Calculated properties

At the HSE06 hybrid DFT level, the (100) face of Mg2NiTa2O8 in No. 15 (top layer a half layer of Ni, then O, from the bulk band edges) shows an electron affinity of 1.88 eV. At the r2SCAN+U level, the (110) face of dittmarite-type KNiPO4·H2O (top layer H, then O and O, from the bulk band edges) shows an electron affinity of 1.35 eV. At the HSE06 hybrid DFT level, the (100) face of half-Heusler ThPtSn (top layer ThSn, then Pt, from the bulk band edges) shows an electron affinity of 2.95 eV. According to r2SCAN+U, the (010) surface of CaZnFe(AsO4)2(O2) in P-1 (ending in O over Fe (out of CaFe) and O, from the bulk band edges) has an electron affinity of 6.51 eV. At the HSE06 hybrid DFT level, the (111) face of Zn2Te3O8 in No. 15 (top layer Te, then ZnO3, from the bulk band edges) shows an electron affinity of 2.28 eV. According to HSE06 hybrid DFT, the (01-15) surface of SnGe7Te8 in R3m (ending in 4 Ge over 4 Te, from the bulk band edges) has an electron affinity of 3.83 eV. According to HSE06 hybrid DFT, the (110) face of Ca4SbAsO in No. 107 (top layer a half layer of Ca, then Ca2SbAsO, from the bulk band edges) has an electron affinity of 0.96 eV. According to HSE06 hybrid DFT, the (010) face of inverse perovskite Ba3GeO in No. 62 (top layer a half layer of Ba, then BaGe, from the bulk band edges) has an electron affinity of 1.58 eV. At the HSE06 hybrid DFT level, the (100) face of Ag3FeF8 in No. 1 (top layer Ag, then F, from the bulk band edges) shows an electron affinity of 7.25 eV. At the r2SCAN meta-GGA level, the (110) face of La3Si6N11 in No. 100 (top layer a half layer of La, then 2 N, from the bulk band edges) shows an electron affinity of 0.02 eV. According to r2SCAN+rVV10, the (111) face of vacancy-ordered double perovskite Rb2PdBr6 (top layer RbBr3, then Pd, from the bulk band edges) has an electron affinity of 5.75 eV. At the HSE06 hybrid DFT level, the (001) face of monoclinic MnSb2S4 in No. 12 (top layer S, then Sb, from the bulk band edges) shows an electron affinity of 3.45 eV. According to r2SCAN meta-GGA, the (10-14) surface of NaN3 in R-3m (ending in N over NaN, from the bulk band edges) has an electron affinity of 1.36 eV. At the HSE06 hybrid DFT level, the (100) face of Hg3ZrS2Cl6 in No. 14 (top layer Cl, then Cl and Zr, from the bulk band edges) shows an electron affinity of 4.97 eV. At the HSE06 hybrid DFT level, the (0001) face of Gd2(C3H2O6)3·6H2O in No. 155 (top layer 3 H, then 3 H, 3 O and Gd, from the bulk band edges) shows an electron affinity of 1.32 eV. At the HSE06 hybrid DFT level, the (110) face of AgSiF5 in No. 15 (top layer Ag, then F, from the bulk band edges) shows an electron affinity of 3.42 eV. At the r2SCAN meta-GGA level, the (110) face of β-Zn2P2O7 in No. 12 (top layer 2 O, then Zn, from the bulk band edges) shows an electron affinity of 3.12 eV. At the r2SCAN meta-GGA level, the (100) face of LaRhS3 in No. 62 (top layer a half layer of S, then La, from the bulk band edges) shows an electron affinity of 4.63 eV. According to HSE06 hybrid DFT, the (100) face of YNiSb in No. 216 (top layer YSb, then Ni, from the bulk band edges) has an electron affinity of 2.97 eV. At the r2SCAN meta-GGA level, the (11-20) face of β-Ba3Y(BO3)3 (top layer BaO, then Ba, from the bulk band edges) shows an electron affinity of -1.13 eV. According to r2SCAN meta-GGA, the (0001) face of La2Si3O9 in No. 176 (top layer La, then 3 O, from the bulk band edges) has an electron affinity of -1.97 eV. According to r2SCAN+rVV10, the (101) face of Mg2HgCdSe4 in No. 121 (top layer a half layer of Hg, then Se, from the bulk band edges) has an electron affinity of 4.73 eV. According to r2SCAN meta-GGA, the (100) surface of ZnAs in Pbca (ending in As over Zn, from the bulk band edges) has an electron affinity of 4.41 eV. According to r2SCAN meta-GGA, the (101) surface of Ag2CuPS4 in I-4 (ending in half a plane of Ag over S, from the bulk band edges) has an electron affinity of 3.79 eV.